Calculated properties

Q: What does LAK ΔSCF on r2SCAN geometries give for an O atom (neighbours Zn at 1.89 Å (which has 4 O), Ga at 1.90 Å (5 O), Ga at 1.99 Å (3 O); 3.13 Å from the defect) at an O vacancy holding one H (charge -1; as H on metal; the missing O was bonded to 2 Ga and 1 Zn; nearest metals Ga at 1.5 Å, Ga at 1.6 Å, Zn at 2.0 Å, Ga at 3.5 Å and Zn at 3.5 Å) in In-Ga-Zn oxide (amorphous, 1:3:2 metal atomic ratio) (remark: not checked against measurements; a learned potential made the glass; metals trap two of the electrons, and in HSE06 such forms are almost never as stable as charge +1; without the cell's charged background, about 0.2 eV higher per unit of positive charge)?
A: The core-level O 1s binding-energy shift (relative to its element's mean in the defect-free film) is -0.78 eV.

Q: What does LAK ΔSCF on r2SCAN geometries give for an O atom (bonded to 4 Hf at 2.11 to 2.32 Å; 2.5 Å from the defect's centre; 3.5 Å into the amorphous HfO2 from the electrode's outer plane) at H on O's site (1.3 Å outside the electrode's outer plane) in a stack of amorphous HfO2 capacitor with W(110) electrodes and 6.2 excess O atoms per nm² (remark: atoms' shifts narrowly missed their lab check; one small model of the interface; the stack has a lower, rebuilt form; the shift's zero is unsure by a few tenths of an eV)?
A: The core-level O 1s binding-energy shift (relative to the mean line 3 to 5.5 Å from the metal in the amorphous HfO2 without the defect) is 0.04 eV.

Q: What does HSE06 ΔSCF give for an added O atom (bonded to 3 Ga at 1.91 to 1.93 Å; 1.2 Å into the Al0.25Ga0.75N from the interface at the N face (000-1) of Al0.25Ga0.75N) at an N dangling bond (backed by three Ga) with O in place of the N (charge 0; 1.2 Å into the Al0.25Ga0.75N from the interface at the N face (000-1) of Al0.25Ga0.75N) in a stack of Al2O3 on Al0.25Ga0.75N(0001) (remark: atoms' shifts narrowly missed their lab check; one small model of the interface; the glass has partly ordered; includes this model's interface dipole)?
A: The core-level O 1s binding-energy shift (relative to the mean line inside the amorphous Al2O3 without the defect) is -0.03 eV.

Q: What does r2SCAN ΔSCF on HSE06 geometries give for an O atom (bonded to 2 Si at 1.62 to 1.65 Å with an angle of 132°; 3.1 Å from the defect's centre; 1.5 Å into the amorphous SiO2 from the interface) at a Si dangling bond (backed by two Si and one Ge, a centre of the Pb family) (charge 0; spin moment 1 μB; 0.9 Å into the Si0.75Ge0.25 from the interface) in a stack of SiO2 on Si0.75Ge0.25(001) strained to Si (remark: atoms' shifts narrowly missed their lab check; one small model of the interface; the alloy is an ordered stand-in; the mean of any spin-split line)?
A: The core-level O 1s binding-energy shift (relative to the mean line inside the amorphous SiO2 without the defect) is -0.88 eV.

Q: What does r2SCAN ΔSCF on HSE06 geometries give for an O atom (bonded to 2 Si at 1.61 to 1.63 Å with an angle of 143°; 4.8 Å from the defect's centre; 1.1 Å into the amorphous SiO2 from the Si0.75Ge0.25/SiO2 interface at the channel's upper face) at a Si vacancy with added 3 H (charge 0; spin moment 1 μB; 2.9 Å into the Si0.75Ge0.25 from the Si0.75Ge0.25/SiO2 interface at the channel's upper face) in a stack of HfO2/SiO2/Si0.75Ge0.25(001) (channel strained to Si) (remark: atoms' shifts narrowly missed their lab check; one small model of the interface; the alloy is an ordered stand-in; the mean of any spin-split line)?
A: The core-level O 1s binding-energy shift (relative to the mean line inside the amorphous SiO2 on the channel's upper face without the defect) is -0.50 eV.

Q: What does HSE06 ΔSCF on r2SCAN+rVV10 geometries give for an O atom (bonded to Mo, and to La of the surface; one of 2 alike) of intact adsorbed MoO2Cl2 on clean hexagonal La2O3(0001) (θ = 0.83 nm⁻²) (remark: its lab check passed, but had no case like this; the substrate's O line converged slowly; a little less sure, as it converged slowly)?
A: The core-level O 1s binding-energy shift (relative to the substrate's own line) is 2.43 eV.

Task: estimate the PBEsol ΔSCF on r2SCAN geometries result for the complex formed by substitutional silicon on the aluminum site and the oxygen vacancy in rhombohedral LAO (R-3c) (charge +1, atom: O with 1 Si at 1.83 Å, 1 Al at 1.99 Å and 4 La at 2.58 to 2.80 Å, 1.8 Å from the defect) (remark: such values missed their lab check).
Answer: core-level O 1s binding-energy shift (relative to the perfect crystal) 0.39 eV

Task: estimate the LAK ΔSCF on r2SCAN geometries result for an O atom (neighbours Ga at 1.81 Å (which has 4 O), Ga at 1.99 Å (4 O), In at 2.13 Å (4 O); 2.36 Å from the defect) at an O vacancy with one H 2.2 Å away (charge -1; as H on metal; the missing O was bonded to 2 Ga and 1 Zn; the metals nearest to the vacant site are Ga at 1.6 Å, Zn at 1.7 Å, Ga at 2.7 Å, Zn at 3.1 Å and Zn at 3.2 Å) in In-Ga-Zn oxide (amorphous, 1:1:2 metal atomic ratio) (remark: not checked against measurements; a learned potential made the glass; metals trap two of the electrons, and in HSE06 such forms are almost never as stable as charge +1; includes a lasting rearrangement of the glass; without the cell's charged background, about 0.2 eV higher per unit of positive charge).
Answer: core-level O 1s binding-energy shift (relative to its element's mean in the defect-free film) 0.00 eV

Q: What does r2SCAN ΔSCF on HSE06 geometries give for an O atom (bonded to 1 H at 0.97 Å, 2 Hf at 2.16 to 2.27 Å and 1 Zn at 2.19 Å; bonded to the added H; 1.0 Å into the amorphous HfO2 from the interface) at an O vacancy with added 2 H (charge +4; 0.7 Å into the amorphous HfO2 from the interface) in a stack of amorphous HfO2 on amorphous In3GaZn2O8 (remark: atoms' shifts narrowly missed their lab check; one small model of the interface; includes a wider rearrangement of the stack; the passivant doesn't stay bonded at the defect)?
A: The core-level O 1s binding-energy shift (relative to the mean line inside the amorphous HfO2 without the defect) is 2.15 eV.

Task: estimate the PBEsol ΔSCF on HSE06 geometries result for an O atom (bonded to 3 Al at 1.73 to 1.83 Å; 4.3 Å from the defect's centre; 3.1 Å into the amorphous Al2O3 from the interface) at an O vacancy (charge 0; 0.5 Å into the amorphous Al2O3 from the interface) in a stack of a-ZrO2 on a-Al2O3 (remark: atoms' shifts narrowly missed their lab check; one small model of the interface; includes this model's interface dipole).
Answer: core-level O 1s binding-energy shift (relative to the mean line inside the amorphous ZrO2 without the defect) 0.59 eV, initial-state part of the O 1s shift (relative to the mean line inside the amorphous ZrO2 without the defect) -0.80 eV and final-state (screening) part of the O 1s shift (relative to the mean line inside the amorphous ZrO2 without the defect) 1.39 eV

Task: estimate the r2SCAN ΔSCF result for an O atom (neighbours Ga at 1.83 Å (which has 4 O), Ga at 1.92 Å (4 O), Zn at 1.98 Å (4 O); 2.48 Å from the defect) at an O vacancy holding one H (charge +1; as H on metal; the missing O was bonded to 3 Ga; nearest metals Ga at 1.8 Å, Ga at 2.3 Å, Ga at 3.1 Å, Zn at 3.1 Å and Ga at 3.5 Å) in amorphous Ga-Zn oxide (Ga:Zn = 5:1) (remark: not checked against measurements; a learned potential made the glass; without the cell's charged background, about 0.2 eV higher per unit of positive charge).
Answer: core-level O 1s binding-energy shift (relative to its element's mean in the defect-free film) 0.21 eV

Q: What does HSE06 ΔSCF on r2SCAN geometries give for the complex formed by substitutional scandium on the hafnium site and an interstitial copper atom in baddeleyite-type hafnia (charge 0, atom: O with 1 Cu at 2.05 Å, 3 Hf at 2.18 to 2.28 Å and 1 Sc at 2.28 Å, 2.0 Å from the defect) (remark: such values missed their lab check)?
A: The core-level O 1s binding-energy shift (relative to the same site in the perfect crystal) is 0.04 eV and the core-level O 1s binding-energy shift (relative to the mean over O's sites in the perfect crystal) is 0.30 eV.

Q: What does r2SCAN ΔSCF on r2SCAN+rVV10 geometries give for an O atom (bonded to C and Si of the surface) of reacted atomic O (turned into CH3O (with CH3 from the slab, on Si)) on a-SiO2 with 2.1 OSiMe3/nm² and 2.1 OH/nm² (θ = 0.69 nm⁻²) (remark: not checked against measurements; one small patch, and a learned potential made the glass; the surface is metastable, as it has a lower form; other products may be lower)?
A: The core-level O 1s binding-energy shift (relative to O bonded to 2 H in gaseous H2O) is -2.93 eV, the initial-state part of the O 1s shift (relative to O bonded to 2 H in gaseous H2O) is -0.50 eV and the final-state (screening) part of the O 1s shift (relative to O bonded to 2 H in gaseous H2O) is -2.43 eV.

Task: estimate the r2SCAN ΔSCF on HSE06 geometries result for an O atom (bonded to 3 Al at 1.79 to 1.82 Å; 2.4 Å from the defect's centre; 5.0 Å into the amorphous Al2O3 from the interface) at an O vacancy (charge +2; 4.2 Å into the amorphous Al2O3 from the interface) in a stack of amorphous Al2O3 on amorphous In3GaZn2O8 (remark: atoms' shifts narrowly missed their lab check; one small model of the interface; includes a wider rearrangement of the stack; an unsure alignment).
Answer: core-level O 1s binding-energy shift (relative to the mean line inside the amorphous Al2O3 without the defect) 1.04 eV

Q: What does HSE06 ΔSCF on r2SCAN+rVV10 geometries give for an O atom (bonded to 2 H, and to Zr of the surface; donating an H bond to O) of intact adsorbed H2O on OH-terminated m-ZrO2(-111) (4.5 bridging OH nm⁻²) (θ = 0.75 nm⁻²) (remark: not checked against measurements; a bond of the surface opens)?
A: The core-level O 1s binding-energy shift (relative to O bonded to 2 H in gaseous H2O) is -2.30 eV.

Q: What does PBEsol ΔSCF on HSE06 geometries give for an O atom (bonded to 1 H at 0.98 Å and 3 In at 2.27 to 2.30 Å; bonded to the added H; 2.8 Å into the bixbyite In2O3 from the interface) at Hf on In's site with added H (charge +2; 3.6 Å into the bixbyite In2O3 from the interface) in a stack of amorphous Al2O3 layer on a bixbyite-structured In2O3(001) substrate (remark: atoms' shifts narrowly missed their lab check; one small model of the interface)?
A: The core-level O 1s binding-energy shift (relative to the same atom without the defect) is 2.18 eV, the initial-state part of the O 1s shift (relative to the same atom without the defect) is 1.53 eV and the final-state (screening) part of the O 1s shift (relative to the same atom without the defect) is 0.65 eV.